DFT results

Compound	Space group	Theory	Result
monoclinic O4PdRh	P21/c, #14	r2SCAN meta-GGA	μ0M 0.19 T; Fermi-level spin polarization -99 %
tetragonal Ba10MnO20Ru4	I4/mmm, #139	r2SCAN+U	μ0M 0.26 T; Fermi-level spin polarization -87 %
orthorhombic CeCr2EuO6	Imm2, #44	r2SCAN+U	μ0M 0.72 T; Fermi-level spin polarization 100 %
Fe2Co7Ni	C2/m	r2SCAN meta-GGA	μ0M 2.03 T; Fermi-level spin polarization -69 %
tetragonal CuNi2Rh	I4/mmm, #139	r2SCAN meta-GGA	μ0M 0.57 T; Fermi-level spin polarization -57 %
orthorhombic BiEuLi	Pnma, #62	r2SCAN+rVV10	μ0M 1.01 T; Fermi-level spin polarization 100 %
tetragonal Al2La5Sb	I4/mcm, #140	r2SCAN meta-GGA	μ0M 0.044 T; Fermi-level spin polarization 42 %
LiEuCo4P4	P4/mmm	r2SCAN meta-GGA	μ0M 0.69 T; Fermi-level spin polarization 36 %
Cs2Li2NiF6	C2/m	r2SCAN+U	μ0M 0.14 T
orthorhombic BaMnO4Rb	Pnma, #62	r2SCAN+U	μ0M 0.19 T
tetragonal Cr2Ni9Zn	P4/mmm, #123	r2SCAN meta-GGA	μ0M 0.24 T; Fermi-level spin polarization 86 %
monoclinic P4VW	Cm, #8	r2SCAN meta-GGA	μ0M 0.079 T; Fermi-level spin polarization 6 %